First-principles data

CoLa8BaSi6O26 (space group P3), interstitial N; r2SCAN+U (remark: with one O atom pushed out of its site); binding energy of an extra nitrogen atom to the host lattice -3.31 eV; volume occupied by a single inserted N atom 8.1 Å3
Co2AlSi2 (space group P-3m1), interstitial N; LDA; binding energy of an extra nitrogen atom to the host lattice -0.49 eV; volume occupied by a single inserted N atom 7.8 Å3; M_tot(host cell + one N atom) − M_tot(host cell) 0.00 Bohr magnetons
Hf5CN4 (space group R-3m), N interstitial; r²SCAN; binding energy of an extra nitrogen atom to the host lattice -1.93 eV; volume occupied by a single inserted N atom 13.8 Å3; M_tot(host cell + one N atom) − M_tot(host cell) 0.00 Bohr magnetons
Mg17GaAl11 intermetallic (space group Cm), interstitial N; r²SCAN; binding energy of an extra nitrogen atom to the host lattice 1.14 eV; volume occupied by a single inserted N atom 4.3 Å3; M_tot(host cell + one N atom) − M_tot(host cell) 0.00 Bohr magnetons
magnesium zirconium oxide (MgZr3O) (space group Cmcm), interstitial N; r²SCAN; binding energy of an extra nitrogen atom to the host lattice 3.15 eV; volume occupied by a single inserted N atom 0.2 Å3; M_tot(host cell + one N atom) − M_tot(host cell) 0.00 Bohr magnetons
AlHf2N MAX phase, N interstitial; r²SCAN; binding energy of an extra nitrogen atom to the host lattice 1.81 eV; volume occupied by a single inserted N atom 3.6 Å3; M_tot(host cell + one N atom) − M_tot(host cell) 0.00 Bohr magnetons
platinum germanide (Pt3Ge2) (space group Pnma), interstitial N; r²SCAN; binding energy of an extra nitrogen atom to the host lattice -2.09 eV; volume occupied by a single inserted N atom 10.9 Å3; M_tot(host cell + one N atom) − M_tot(host cell) 0.00 Bohr magnetons
Cu7Ag (space group Fm-3m), interstitial N; r²SCAN; binding energy of an extra nitrogen atom to the host lattice -1.47 eV; volume occupied by a single inserted N atom 8.9 Å3; M_tot(host cell + one N atom) − M_tot(host cell) 0.00 Bohr magnetons
ruthenium silicide (RuSi2) (space group Cmce), interstitial N; r²SCAN; binding energy of an extra nitrogen atom to the host lattice -2.11 eV; volume occupied by a single inserted N atom 11.4 Å3; M_tot(host cell + one N atom) − M_tot(host cell) 1 Bohr magnetons
Sc3GeN2 (space group P63/mmc), N interstitial; r²SCAN; binding energy of an extra nitrogen atom to the host lattice 0.17 eV; volume occupied by a single inserted N atom 5.1 Å3; M_tot(host cell + one N atom) − M_tot(host cell) 0.00 Bohr magnetons
calcium gadolinium oxide (Ca2GdO3) (space group P-3m1), interstitial N; r²SCAN (remark: with one O atom pushed out of its site, with the framework broken); binding energy of an extra nitrogen atom to the host lattice 1.01 eV
tantalum aluminum carbide (Ta3AlC) (space group Cmcm), interstitial N; r²SCAN; binding energy of an extra nitrogen atom to the host lattice 1.18 eV; volume occupied by a single inserted N atom 6.8 Å3; M_tot(host cell + one N atom) − M_tot(host cell) 0.00 Bohr magnetons
PbZr2O2 (space group I4/mmm), interstitial N; r²SCAN (remark: with a doubt in its output); binding energy of an extra nitrogen atom to the host lattice 0.76 eV